1. Ca5GeSi2 (space group I4/mcm), (001) surface: r2SCAN surface energy γ 0.9 J m⁻²
2. Th3Cd2C (space group P4132), (310) slab: r2SCAN surface energy γ 1.1 J m⁻²
3. ErNi2Si2 (space group I4/mmm), (112) slab, without spin polarization: r2SCAN surface energy γ 1.9 J m⁻²
4. V5GaC2 (space group Immm), (121) slab: r2SCAN+rVV10 surface energy γ 3.0 J m⁻²
5. Ca2Au7Al3 (space group P-6m2), (10-11) surface: r2SCAN surface energy γ 0.8 J m⁻²
6. KAgSn3 (space group I4mm), (114) surface: r2SCAN surface energy γ 0.5 J m⁻²
7. CdP2 (space group Pna21), (110) surface: r2SCAN surface energy γ 0.6 J m⁻²
8. Ag4Sn3Se8 (space group R-3m), (02-21) slab: r2SCAN+rVV10 surface energy γ 0.5 J m⁻²
9. ZrTa2C3 (space group Immm), (010) slab: r2SCAN surface energy γ 1.7 J m⁻²
10. famatinite-type In0.25Ga0.75P, (110) slab: r2SCAN surface energy γ 0.8 J m⁻²
11. wurtzite-derived magnesium germanium nitride, (110) slab: r2SCAN surface energy γ 1.9 J m⁻²
12. BaAg2Zn3 (space group P6/mmm), (21-30) slab: r2SCAN (remark: perhaps lowered by a distortion) surface energy γ 0.7 J m⁻²
13. Sr5Nb4O15 (space group P-3m1), (01-12) slab: r2SCAN surface energy γ 1.0 J m⁻²
14. Ti3W13 (space group Amm2), (013) slab: r2SCAN surface energy γ 3.6 J m⁻²
15. ScPtGe (space group Pnma), (100) slab: r2SCAN+rVV10 surface energy γ 1.8 J m⁻²
16. Zr2Te3 (space group C2/m), (10-1) slab: r2SCAN surface energy γ 0.4 J m⁻²